{"formula": "α-cristobalite SiO2(101) with 4.9 single silanols per nm²", "case": "band of the Si-O stretch of OH bonded to Si (mixed with the motion of the slab's own bonds; the higher in wavenumber of 2 such; 2 modes per cell) at the reacting site before the step O-HfCl3* + HCOOH → O-HfCl2(O2CH)* + HCl (earlier: HfCl4 binds at O-H and loses Cl as HCl), 1.6 nm² cell", "xc": "rev-vdW-DF2", "average length of the stretching bonds [Å]": 1.629}
{"formula": "tetragonal (P42/nmc) Hf0.5Zr0.5O2 with Y on 9.38% of the cation sites and V on 9.38% of the cation sites", "case": "stress-free, one quasi-random Hf13Zr13Y3V3O64 cell", "xc": "r2SCAN+rVV10", "mean Bader charge on Y atoms [e]": 2.26, "mean Bader charge on Hf atoms [e]": 2.74, "mean Bader charge on Zr atoms [e]": 2.69, "mean Bader charge on V atoms [e]": 2.33, "mean Bader charge on O atoms [e]": -1.32}
{"formula": "amorphous Ga-Zn-O with Ga:Zn = 1:5", "case": "O atom (of a hydroxyl; neighbours Ga at 1.89 Å (which has 4 O), Zn at 1.96 Å (4 O); H at 0.988 Å; 0.99 Å from the defect) at interstitial H (charge +1; as a hydroxyl; nearest metals Ga at 2.3 Å, Zn at 2.6 Å, Ga at 2.7 Å, Zn at 2.9 Å and Zn at 3.1 Å), 1 eV broadening, energy scale calibrated to ZnO's measured peak", "xc": "r2SCAN with half a core hole", "remark": "such values missed their lab check; a learned potential made the glass", "oxygen K-edge XAS onset (0.25 Mb cross-section threshold) [eV]": 533.99, "O K-edge XAS centroid (528–548 eV) [eV]": 540.29, "O K-edge XANES peak energy (peak 1 of 2) [eV]": 539.4, "energy of the 2nd of 2 maxima in the oxygen K-edge X-ray absorption spectrum [eV]": 546.7}
{"formula": "RP-phase Ba₄Zr₃O₁₀", "case": "(001) film at -2% biaxial strain, space group Cmce", "xc": "r2SCAN+rVV10", "remark": "not checked against measurements; the Ruddlesden-Popper cell can't hold tilts that may lower it", "strain energy referenced to the fully relaxed, stress-free cell [meV per formula unit]": 197.7, "mean of the two in-plane principal stresses (tension taken as positive) [GPa]": -5.7}